Simulation summary

Crystal & Symmetry & Theory & Result \\
\hline
Ba(O$_2$)$_3$ & Pbca & DFT-r2SCAN & barium 5p occupation number per atom 6.0; occupied Ba 5p band center relative to the Fermi level -12.34 eV; oxygen 2p occupation number per atom 4.0; occupied O 2p band center relative to the Fermi level -5.24 eV \\
Pd$_6$In$_2$B & P4/mmm & DFT-r2SCAN & ε$_1$ at 633 nm -10; Im(ε) at 633 nm 18 \\
TaPt6Ag & P4/mmm & DFT-r2SCAN & ε$_1$ at 633 nm 9.0; Im(ε) at 633 nm 39 \\
Ti2WAl & P4/mmm & DFT-r2SCAN & V$_{zz}$ at the Al nucleus -1.25 ×10²¹ V/m²; η$_Q$(Al) 0.00; absolute value of the nuclear quadrupole coupling constant of aluminum 4.44 MHz; highest NQR transition frequency for Al 1.33 MHz \\
C12H23PSe & P-1 & r2SCAN+rVV10 & effective electron mass at 7° to the a* axis 0.82 m0; effective electron mass at 10° to the [01−1] direction 5.6 m0; effective electron mass at 15° to the [011] direction 9.8 m0 \\
Sr$_2$GaAl & P2$_1$/m & DFT-r2SCAN & gallium 4s occupation number per atom 1.4; occupied Ga 4s band center relative to the Fermi level -5.93 eV; gallium 4p occupation number per atom 3.0; occupied Ga 4p band center relative to the Fermi level -1.42 eV; aluminum 3p occupation number per atom 2.8; occupied Al 3p band center relative to the Fermi level -1.40 eV \\
Ho5Ir3 & P63/mcm & DFT-r2SCAN & Ho-5d N(E$_F$) per eV per Ho atom 0.60; Ir-5d N(E$_F$) per eV per Ir atom 0.20 \\
La2Co2Zn3 & C2/m & DFT-r2SCAN & ρλ along the worst axis 39.0 ×10⁻¹⁶ Ω m² \\
Ti$_4$Zn$_2$CN & P-3m1 & DFT-r2SCAN & plasma energy 3.82 eV; rms band velocity at the Fermi level 3.77 ×10⁵ m/s; resistivity–mean free path product (ρλ) 13.6 ×10⁻¹⁶ Ω m²; ω$_p$,min 1.91 eV; maximum Drude plasma frequency 4.48 eV; best-axis ρλ 10.1 ×10⁻¹⁶ Ω m² \\
AgPbCuO$_4$ & Imma & DFT-r2SCAN & calculated E$_g$ 0.16 eV \\
NbV$_4$Ni$_4$P$_4$ & I4/m & DFT-r2SCAN & distance between the nearest nickel and phosphorus atoms 2.16 Å; distance between the nearest vanadium and phosphorus atoms 2.44 Å; distance between the nearest niobium and phosphorus atoms 2.52 Å \\
Ca4PdAu3 & I4/mmm & DFT-r2SCAN & perceptual lightness L* 80; CIELAB a* 1; color parameter b* 5; chroma C* 5 \\
BaInGaF$_6$ & P3m1 & DFT-r2SCAN & absolute value of the nuclear quadrupole coupling constant of indium 24.1 MHz; highest NQR transition frequency for In 4.01 MHz; V$_{zz}$ at the Ga nucleus 1.78 ×10²¹ V/m²; η$_Q$(Ga) 0.00; absolute value of the nuclear quadrupole coupling constant of gallium 7.35 MHz; highest NQR transition frequency for Ga 3.68 MHz \\
Ag$_2$HgSnS$_4$ & Pmn2$_1$ & r2SCAN+rVV10 & tin 5p occupation number per atom 2.0; sulfur 3p occupation number per atom 4.8; VBM-referenced center of mass of the occupied S 3p partial DOS -3.14 eV \\
CdHfTeO$_6$ & P-31c & DFT-r2SCAN & cadmium 4d occupation number per atom 9.9; VBM-referenced center of mass of the occupied Cd 4d partial DOS -5.87 eV; hafnium 5d occupation number per atom 1.6; VBM-referenced center of mass of the occupied Hf 5d partial DOS -3.03 eV; tellurium 5s occupation number per atom 0.7; VBM-referenced center of mass of the occupied Te 5s partial DOS -9.05 eV \\
Rh$_5$IrIn$_6$ & P2/m & DFT-r2SCAN & distance between the nearest rhodium and indium atoms 2.77 Å; distance between the nearest iridium and indium atoms 2.78 Å \\
Cs$_4$Y$_3$NpTe$_8$ & R-3m & r2SCAN+rVV10 & opposite-spin valence band edge below the VBM 0.64 eV; absolute difference between majority- and minority-spin CBM energies 0.09 eV \\
copper aluminate & I4$_1$/amd & r2SCAN+U & magnetization M 0.00 μ_B/atom \\
YRhIr$_2$Ga$_4$ & R-3m & DFT-r2SCAN & distance between the nearest iridium and gallium atoms 2.55 Å; distance between the nearest rhodium and gallium atoms 2.56 Å; distance between the nearest yttrium and gallium atoms 2.96 Å \\
W$_3$Mo$_8$ & C2/m & DFT-r2SCAN & 44 component of the elastic stiffness tensor in Voigt notation 117 GPa; 55 component of the elastic stiffness tensor in Voigt notation 136 GPa; 66 component of the elastic stiffness tensor in Voigt notation 117 GPa; 15 component of the elastic stiffness tensor in Voigt notation -23.8 GPa; 25 component of the elastic stiffness tensor in Voigt notation -0.6 GPa; 35 component of the elastic stiffness tensor in Voigt notation 24.4 GPa \\
Cs$_2$CdPdF$_6$ & I4/mmm & DFT-r2SCAN & volume 18.6 Å^3/atom \\
Zr$_3$Ti$_2$Ga$_3$ & P6$_3$/mcm & DFT-r2SCAN & 11 component of the elastic stiffness tensor in Voigt notation 244 GPa; 12 component of the elastic stiffness tensor in Voigt notation 88.4 GPa; 13 component of the elastic stiffness tensor in Voigt notation 47.2 GPa; 33 component of the elastic stiffness tensor in Voigt notation 217 GPa; 44 component of the elastic stiffness tensor in Voigt notation 65.7 GPa \\
Na$_5$Li$_3$Ti$_2$S$_8$ & C2/c & DFT-r2SCAN & 11 component of the elastic stiffness tensor in Voigt notation 57.8 GPa; 12 component of the elastic stiffness tensor in Voigt notation 16.0 GPa; 13 component of the elastic stiffness tensor in Voigt notation 19.8 GPa; 22 component of the elastic stiffness tensor in Voigt notation 62.0 GPa; 23 component of the elastic stiffness tensor in Voigt notation 23.0 GPa; 33 component of the elastic stiffness tensor in Voigt notation 48.5 GPa \\
C$_{17}$H$_{12}$N$_2$O$_3$ & Cc & r2SCAN+rVV10 shifted to the HSE06 gap & n at 589 nm along the indicatrix axis 34° from the crystallographic c axis 1.63; refractive index along the b axis at 589 nm 2.01; index of refraction at 589 nm along a principal axis tilted 18° from a 2.38 \\